{"formula": "five-coordinate site of GaF₃(011̄2)", "case": "ligand transfer F* + SiCl2(CH3)2 → Cl* + SiFCl(CH3)2, which hands Cl to a top Ga atom (originally bonded to 5 F), surface unit cell of 2.01 nm²", "xc": "HSE06-D3(BJ)//r2SCAN+rVV10", "remark": "not checked against measurements", "E(most strongly bound state found) − E(separated reactants) [eV]": -1.94}
{"formula": "non-crystalline Al₂O₃ with 7.2 F atoms per square nanometre", "case": "ligand transfer F* + Zn(C2H5)2 → C2H5* + ZnF(C2H5), which hands C2H5 to a top Al atom (originally bonded to 2 O and 2 F), surface unit cell of 1.11 nm²", "xc": "RPBE//r2SCAN+rVV10", "remark": "not checked against measurements; one patch of a glass that a learned potential made; the surface is metastable, as it has a lower form", "E(most strongly bound state found) − E(separated reactants) [eV]": -0.11, "reaction energy from the most strongly bound state found to the separated products [eV]": 0.81}
{"formula": "HfF₄ (100) surface", "case": "ligand transfer F* + BCl3 → Cl* + BFCl2, which hands Cl to a top Hf atom (originally bonded to 6 F), surface unit cell of 1.52 nm²", "xc": "RPBE//r2SCAN+rVV10", "remark": "not checked against measurements", "E(most strongly bound state found) − E(separated reactants) [eV]": 0.22, "reaction energy from the most strongly bound state found to the separated products [eV]": -0.40}
{"formula": "surface-fluorinated monoclinic HfO₂(1̄11) (F coverage: 18.3 atoms/nm²)", "case": "ligand transfer F* + AlCl(CH3)2 → CH3* + AlFCl(CH3), which hands CH3 to a top Hf atom (originally bonded to 5 F and 3 O), surface unit cell of 1.31 nm²", "xc": "ωB97M-V//r2SCAN+rVV10", "remark": "not checked against measurements; the starting site has a lower form; the surface is metastable, as it has a lower form", "E(most strongly bound state found) − E(separated reactants) [eV]": -1.53}
{"formula": "ZnF2(110) with one added ZnF2 unit", "case": "ligand transfer F* + Sn(acac)2 → acac* + SnF(acac), which hands acac to the added Zn atom (originally bonded to 5 F), 1.65 nm² cell", "xc": "rev-vdW-DF2//r2SCAN+rVV10", "remark": "not checked against measurements", "E(most strongly bound state found) − E(separated reactants) [eV]": -2.67, "reaction energy from the most strongly bound state found to the separated products [eV]": 1.58}
{"formula": "InF₃ (011̄2) surface", "case": "ligand transfer F* + HI → I* + HF, which hands I to a top In atom (originally bonded to 6 F), surface unit cell of 1.17 nm²", "xc": "RPBE//r2SCAN+rVV10", "remark": "not checked against measurements", "E(most strongly bound state found) − E(separated reactants) [eV]": -1.17, "reaction energy from the most strongly bound state found to the separated products [eV]": 0.72}